First-principles data

| Crystal | Symmetry | Case | Theory | Remark | Result |
|---|---|---|---|---|---|
| TaTi3C2Ge2 | Pmm2, No. 25 | [001] axis strained uniaxially by +0.8% | r2SCAN | - | volume 14.4 A^3/atom |
| Pt2Ga2Sn | P-3m1, No. 164 | - | PBEsol | - | ΔHf -0.47 eV/atom |
| Ag3AsO3 | R3c, No. 161 | +0.75% isotropic strain within the (0001) plane | MACE-MPA-0+D3(BJ) (machine-learned potential) | - | E_strain 0.476 meV atom⁻¹; average in-plane normal stress (+ tensile, − compressive) 0.700 GPa |
| W2RhAl3 | R-3m, No. 166 | - | SevenNet-0 (machine-learned potential) | without LO-TO splitting | highest Γ-point phonon frequency 497 1/cm |
| BaSn3O4 | P-62c, No. 190 | - | r2SCAN | - | volume 19.5 A^3/atom |
| In3GaP2As2 | Amm2, No. 38 | - | revTPSS | - | calculated E_gap 0.17 eV |
| TaMoAsP | Imm2 | -0.75% uniaxial strain along [100] | PET-OMat-S (machine-learned potential) | - | volume 16.1 A^3/atom |
| Ta8SeS3 | I4mm, No. 107 | P = 3 GPa | r2SCAN+D3(BJ) | - | R(589 nm) 53.93 %; refractive index at a wavelength of 589 nm 2.749; k at 589 nm 3.133; refractive index at a wavelength of 193 nm 2.165; k at 193 nm 2.624 |
| SiCl2F3I | Cmce, No. 64 | P = 0.5 GPa | HSE06+D3(BJ) | - | average electron effective mass 1.39 mₑ |
| UNi5Al2 | I4/mmm, No. 139 | - | MACE-MPA-0 (machine-learned potential) | without LO-TO splitting | highest Γ-point phonon frequency 354 1/cm |
| Hg8S3O2SeTe2 | Pmm2, No. 25 | at the lattice parameters of Cd8S3O2SeTe2 | PBEsol | doubtful | k at 589 nm 1.114 |
| LaSc3As4Se4 | Pm | - | r2SCAN | - | volume 21.4 A^3/atom |
| BaHgP | P63/mmc | - | LDA | - | volume 25.6 A^3/atom |
| ZrTi3Te8 | R-3m, No. 166 | - | r2SCAN+rVV10 | doubtful | near-Fermi-level density of states (DOS, window half-width ≈ 0.4 eV) 0.389 states/eV per atom |
| TiFeSi | P6_3/mmc, No. 194 | at the lattice parameters of TiFeGe | PBEsol | doubtful | max. atomic spin moment ms 0.000 μB |
| Hf4GaC3 | P6_3/mmc, No. 194 | - | MACE-MPA-0 (machine-learned potential) | - | volume 14.4 A^3/atom |
| USn | P6_3/mmc, No. 194 | - | PBEsol | - | calculated E_gap 0.00 eV |
| HgO | P3221 | -1.5% biaxial strain in the (10-10) plane | rev-vdW-DF2 | doubtful | mh* (harmonic average over directions) 1.506 mₑ |
| Cs2PbCl2At2 | I4/mmm, No. 139 | - | r2SCAN | - | mh* (harmonic average over directions) 0.843 mₑ; Hill shear modulus 6.00 GPa; aggregate Young's modulus Y (VRH) 15.80 GPa; elastic constant C11 36.59 GPa; elastic constant C12 8.96 GPa |
| germanium tetrabromide | C2/c, No. 15 | P = 8 GPa | HSE06+D3 | - | calculated E_gap 3.66 eV |
| ScPdSn | P-62m, No. 189 | [0001] axis strained uniaxially by -1% | v2-sregTM | - | calculated E_gap 0.00 eV |
| Ta2V | I4/mmm | - | r2SCAN | - | elastic constant C13 161.0 GPa; elastic constant C33 273.5 GPa; elastic constant C44 49.95 GPa; Poisson's ratio (Hill) 0.381; longitudinal sound speed in the polycrystalline material 4.373 km s⁻¹; transverse wave speed cT in a polycrystalline solid 1.920 km s⁻¹ |
| AgAuZnGeTe4 | I-4, No. 82 | - | PBEsol | - | near-Fermi-level density of states (DOS, window half-width ≈ 0.2 eV) 0.166 states/eV per atom |
| SrPb2Te3 | P-3m1, No. 164 | at the lattice parameters of SrSn2Te3 | r2SCAN | - | calculated direct band gap 1.536 eV |
| TiCu2Al | P4/mmm | - | PBEsol | doubtful | elastic constant C12 105.9 GPa |
| Ir6SnGe | P4_2/mcm, No. 132 | - | vdW-DF-C09 | doubtful: it includes the strain energy of another functional's geometry | ΔHf 0.04 eV/atom |
| rhombohedral bismuth ferrite | - | -2% isotropic strain within the (11-20) plane | r2SCAN | - | average electron effective mass 2.94 mₑ |
| LaNi2Ge | Cmcm, No. 63 | - | PBEsol | - | volume 17.4 A^3/atom |
| Si4CSn3 | R3m, No. 160 | - | r2SCAN | - | ΔHf 0.59 eV/atom |
| Ni6IrPt | P4/mmm | - | r2SCAN | - | magnetization M 0.77 μB/atom |
| BaNbS3 | Pm-3m, No. 221 | - | HISS | - | calculated E_gap 0.00 eV |
| Mg2HgSe3 | C2/m, No. 12 | - | PBEsol | - | near-Fermi-level density of states (DOS, window half-width ≈ 0.4 eV) 0.223 states/eV per atom |